AlN, v_Al–Hf_Al center, charge +1, spin 3/2, about Cs symmetry, nucleus: N with 2 Al at 1.84 Å and 1 Hf at 1.96 Å, 3.27 Å from the atom with the most spin / HSE06 hybrid DFT (remark: the ground state is unsure) / ¹⁴N principal hyperfine coupling constant (smallest in magnitude) 3.43 MHz / ¹⁴N A-tensor eigenvalue of intermediate magnitude 3.44 MHz / largest-magnitude principal value of the ¹⁴N hyperfine tensor 10.4 MHz / core spin-polarisation contribution to the ¹⁴N Fermi contact term -2.49 MHz
monoclinic (P21/c) Hf0.75Zr0.25O2 with Ti on 3.12% of the cation sites, stress-free, one quasi-random Hf23Zr8TiO64 cell / HSE06 on r2SCAN+rVV10 geometries (remark: not checked against measurements) / calculated band-gap energy (counting any defect levels) 4.7 eV
hydroxylated monoclinic HfO2(001) surface (7.6 bridging OH/nm²), surface O atom (bonded to 2 Hf, and to B of the adsorbate; 0.1 Å below the adsorbate-free surface's top heavy atom) beside intact adsorbed BCl3, surface coverage 0.95 nm⁻² / r2SCAN on r2SCAN+rVV10 geometries / atoms-in-molecules (AIM) charge on O in the ground state -1.49 e / Q_Bader of O (final state, incl. core-hole charge) -0.89 e
C (No. 227), N_C–Al_C center, charge +1, spin 1/2, about Cs symmetry, nucleus: C with 4 C at 1.50 to 1.56 Å, 1.5 Å from the atom with the most spin, mean of 2 alike / DD-PBE0 on HSE06 geometries (remark: probably depends on the cell's size) / carbon-13 contact hyperfine coupling -5.39 MHz / dipolar ¹³C hyperfine coupling constant T (A∥ = a_iso + 2T) 2.07 MHz / Voronoi atomic spin population ρ 0.009 electrons
amorphous In-Ga-Zn oxide (In:Ga:Zn = 1:3:2), Zn atom (bonded to 4 O; 3.99 Å from the defect) at an O vacancy with one H 2.6 Å away (charge -1; as H on metal; the missing O was bonded to 1 Ga and 3 Zn; the metals nearest to the vacant site are Ga at 1.5 Å, Zn at 1.7 Å, Zn at 1.8 Å, Zn at 3.0 Å and Ga at 3.3 Å) / r2SCAN meta-GGA (remark: not checked against measurements; a learned potential made the glass; metals trap two of the electrons, and in HSE06 such forms are almost never as stable as charge +1; without the cell's charged background, about 0.2 eV higher per unit of positive charge; with the core hole its sign may differ) / initial-state contribution to the Zn 1s binding energy shift from the average over Zn atoms in the defect-free film -0.46 eV / initial-state Zn 1s core-level binding energy shift relative to the same atom in the defect-free structure -0.47 eV
reaction CH2CH(CH2)O* + O* → CH2CH(CH)O* + OH* on the Pt(111) surface / r2SCAN+rVV10//rev-vdW-DF2 (remark: not checked against measurements) / reaction energy with each species adsorbed separately 0.60 eV
gas-phase dissociative electron attachment e⁻ + Hf(MeCp)Me → HfMe⁻ + MeCp / CCSD(T)//ωB97X-D3(BJ) (remark: not checked against measurements) / 0 K thermochemical threshold energy 4.18 eV
AlAs (No. 216), under uniaxial compression along [110], all other stress components relaxed / r2SCAN meta-GGA (remark: past the first instability in r2SCAN) / d(Al–As) of the most stretched bond at compressive strain ε_c = 14% 2.433 Å / d(Al–As) of the most stretched bond at compressive strain ε_c = 16% 2.427 Å / d(Al–As) of the most stretched bond at compressive strain ε_c = 18% 2.422 Å / d(Al–As) of the most stretched bond at compressive strain ε_c = 19% 2.422 Å / d(Al–As) of the most stretched bond at compressive strain ε_c = 20% 2.424 Å
rocksalt Al0.75Sc0.25N co-doped with 2.08% Hf on the cation sublattice and 2.08% C on the anion sublattice, fully relaxed Al35Sc12HfCN47 supercell, one special quasi-random structure / DFT (PBEsol) (remark: the same calculation in r2SCAN+rVV10 missed its lab check) / energy relative to the wurtzite-type (B4) structure 69.5 meV per formula unit
hexagonal La2O3, H_i–Ge_La center, charge +2, atom: Ge with 4 O at 1.77 to 1.80 Å, part of the defect / HSE06 ΔSCF on r2SCAN geometries (remark: such values missed their lab check) / Ge 2p binding energy minus that of germanium substituting for lanthanum in charge state +1 0.10 eV
CH3CH2I* → CH2CH2I* + H* on Ru(0001) already carrying 9.8 × 10¹⁴ O adatoms/cm², in-plane cell area 1.02 nm² / harmonic transition-state theory on r2SCAN+rVV10//rev-vdW-DF2 (remark: the same calculation in rev-vdW-DF2 missed its lab check on clean surfaces' barriers; the barrier may be too high, as the path starts above the reactants' lowest state) / log10 of the forward rate constant in s⁻¹ at 200 °C 0.8 / log10 of the forward rate constant in s⁻¹ at 300 °C 2.8 / log10 of the forward rate constant in s⁻¹ at 400 °C 4.1 / log10 of the site-normalized backward rate constant in s⁻¹ at unit coverages, 300 °C 8.6
α-AlF3(01-12) at its fivefold site, ligand transfer F* + SiCl2(CH3)2 → Cl* + SiFCl(CH3)2, which hands Cl to a top Al atom (originally bonded to 5 F), 1.92 nm² cell / rev-vdW-DF2//r2SCAN+rVV10 (remark: not checked against measurements; the ligand ends on another atom) / reaction energy from the most stable bound state found to the separated products 1.36 eV
CdTe, H_i defect, M_tot = 1 μ_B at q = 0, M_tot = 0 μ_B at q = -1 / DD-r2SCAN (remark: one charge is never the lowest (negative U)) / acceptor level (0/−) above E_v 0.91 eV / acceptor level (0/−) below E_c 0.89 eV
TaB2 (P6/mmm), O trapped at a vacancy of B, O next to 1 B, including the vacancy's formation, O taken from O2 gas, removed B referred to the pure element / RPBE on rescaled r2SCAN geometries (remark: not checked against measurements; the real crystal is probably full of vacancies, unlike this ideal one) / dissolution energy neglecting zero-point vibrations 0.79 eV / impurity solution energy after r2SCAN zero-point correction 0.84 eV
the aqueous oxidation of the Ge-H bond of GeH3-H by ClO⁻, 3 further explicit waters, etchant at 1 mol/L, one-step oxidation / PBE0-D3(BJ)/SMD//B3LYP-D4 (remark: this method missed its lab check) / free energy of the pre-reaction complex with respect to the isolated reactants at 25 °C 26.0 kJ mol⁻¹ / Gibbs energy of the transition state relative to the separated reactants (Ge-O forms, H-O forms, Ge-H breaks and O-Cl breaks, 25 °C) 107.4 kJ/mol / Gibbs energy ΔG of the post-reactive complex relative to the reactants at infinite separation (25 °C) -314.8 kJ mol⁻¹
amorphous Ga-Zn oxide (Ga:Zn = 1:2), Zn atom (bonded to 4 O; 3.89 Å from the defect) at an O vacancy (charge +2; the missing O was bonded to 1 Ga and 2 Zn; nearest metals Zn at 2.1 Å, Zn at 2.1 Å, Ga at 2.5 Å, Zn at 2.9 Å and Zn at 3.3 Å) / HSE06 on r2SCAN geometries (remark: such values missed their lab check; a learned potential made the glass; includes a lasting rearrangement of the glass) / ⁶⁷Zn C_Q -26.8 MHz